Task: estimate the RPA, on RPBE's structures result for the (101) L10 PdCd surface (sites: 1).
Answer: adsorption energy of H in the RPA -0.22 eV

Q: What does RPA, on RPBE's structures give for the (0001) Ni3Ti-type ZrPd3 surface?
A: The adsorption energy of H in the RPA is -0.57 eV.